DFT results

Se vacancy with added N near the interface of amorphous HfO2 on monolayer WSe2, 1.6 Å from interface 1 in monolayer WSe2
functional: HSE06+D3(BJ)
remark: one site in one model; shallow levels aren't counted
charge state of lowest formation energy for E_F at the WSe2 monolayer VBM: 0.00 e
thermodynamically stable charge state q at E_F = E_c of monolayer WSe2: -1 e